[rev-vdW-DF2] CCHCO adsorbed on the Co (0001) facet: d_min(C–Co), adsorbate C to surface Co = 1.85 Å, d_min(O–Co), adsorbate O to surface Co = 1.99 Å, longest C–C bond in the adsorbed species = 1.45 Å, length of the C–H bond in the adsorbed state = 1.10 Å, length of the C–O bond in the adsorbed state = 1.29 Å
[rev-vdW-DF2] C(ads) on CoAl(110), Al/Co-terminated: d_min(C–Co), adsorbate C to surface Co = 1.73 Å, d_min(C–Al), adsorbate C to surface Al = 2.23 Å